Simulation summary

crystal  space group  case  measured  theory  remark  result
PdTeSe₄  #10  -  -  r²SCAN  -  density of states within about 0.4 eV of the Fermi level 0.387 states/eV per atom; highest zone-centre vibration of the computed cell 225.3 cm⁻¹
TaWN₂  #157  -  -  HISS  doubtful  density of states within about 0.4 eV of the Fermi level 0.391 states/eV per atom
Pt₃SiGe  #63  -  -  LDA  -  density of states within about 0.4 eV of the Fermi level 0.374 states/eV per atom
SnGe₅P₆  #8  external pressure of 1.5 GPa  -  SCAN+rVV10  -  density of states within about 0.4 eV of the Fermi level 0.068 states/eV per atom
Ta3Si2  P4/mbm  -  -  PBEsol  -  density of states within about 0.4 eV of the Fermi level 0.526 states/eV per atom; shear modulus (Hill average) 125.3 GPa; Young's modulus (Hill average) 316.6 GPa; elastic constant C11 387.7 GPa; elastic constant C12 144.5 GPa; elastic constant C13 158.9 GPa
MoCo₃  #221  -  -  r²SCAN+rVV10  -  density of states within about 0.4 eV of the Fermi level 0.739 states/eV per atom; spin polarisation near the Fermi level 14.28 %; largest spin moment on one atom 0.519 μB
Ti5MoC3N3  P3m1  -  -  optB88-vdW  -  density of states within about 0.4 eV of the Fermi level 0.366 states/eV per atom
MgCdInBi  #47  -  -  optB88-vdW  -  density of states within about 0.4 eV of the Fermi level 0.407 states/eV per atom
theta-MnN  I4/mmm  +2.4% biaxial strain in the (001) plane, other dimensions held  unstrained MnN (θ, tetragonally distorted rocksalt, I4/mmm): ordered moment 3.3 μB (for Mn, 298 K, neutron powder diffraction)  WC  -  density of states within about 0.4 eV of the Fermi level 0.418 states/eV per atom; largest spin moment on one atom 3.184 μB
Sc₃CoRuNi  #139  -  -  r²SCAN  doubtful: a missing or small moment may come from starting with too little spin, or none  density of states within about 0.4 eV of the Fermi level 0.411 states/eV per atom; highest zone-centre vibration of the computed cell 314.8 cm⁻¹; energy of mixing from Sc3Ru2Ni and Sc3Co2Ni in the P4/mmm structure 18.01 meV/atom
RhPt₂Zn  #12  -  -  vdW-DF2  -  density of states within about 0.4 eV of the Fermi level 0.934 states/eV per atom
PdPtAu₂Cu₂In₂  #21  -  -  PBEsol  -  density of states within about 0.4 eV of the Fermi level 0.327 states/eV per atom; shear modulus (Hill average) 34.93 GPa; Young's modulus (Hill average) 97.79 GPa; highest zone-centre vibration of the computed cell 195.2 cm⁻¹; energy of mixing from PtAuCuIn and PdAuCuIn in the I-4m2 structure 0.443 meV/atom; Poisson's ratio (Hill average) 0.400
ordered MoGe₀.₂₅Si₁.₇₅  #25  -  -  PBEsol  -  density of states within about 0.4 eV of the Fermi level 0.129 states/eV per atom; shear modulus (Hill average) 186.5 GPa; Young's modulus (Hill average) 433.6 GPa; Poisson's ratio (Hill average) 0.163; longitudinal speed of sound in a polycrystal 8.302 km/s; transverse speed of sound in a polycrystal 5.270 km/s
K₂GaBC₂  #12  -  -  AM05  -  density of states within about 0.4 eV of the Fermi level 0.164 states/eV per atom
Rh₃Ga  #69  -  -  WC  -  density of states within about 0.4 eV of the Fermi level 0.890 states/eV per atom
Cr2AlB2  Cmmm  -  -  WC  -  density of states within about 0.4 eV of the Fermi level 0.561 states/eV per atom
Ba2Cd2Au4ZnAg  C222  -  -  vdW-DF-cx  -  density of states within about 0.4 eV of the Fermi level 0.411 states/eV per atom
ordered TaGe₀.₂₅Si₁.₇₅  #99  -  -  HSE06  -  density of states within about 0.4 eV of the Fermi level 0.230 states/eV per atom
Ti₃Mo₂Zr₃C₈  #156  -  -  BEEF-vdW  -  density of states within about 0.4 eV of the Fermi level 0.550 states/eV per atom
YHfRuIr  #139  -  -  LDA  -  density of states within about 0.4 eV of the Fermi level 0.424 states/eV per atom
WGe₅C₆  #21  constrained to the WSi₅C₆ lattice  -  r²SCAN  -  density of states within about 0.4 eV of the Fermi level 0.318 states/eV per atom
ordered Zr₀.₅Ti₀.₅O  #150  -  -  rSCAN  -  density of states within about 0.4 eV of the Fermi level 0.145 states/eV per atom
Hf3Ni6Zn2Ga  Immm  -  -  HSEsol  -  density of states within about 0.4 eV of the Fermi level 0.477 states/eV per atom
ZrTiGe  #129  -  -  r²SCAN  -  density of states within about 0.4 eV of the Fermi level 0.771 states/eV per atom; highest zone-centre vibration of the computed cell 328.7 cm⁻¹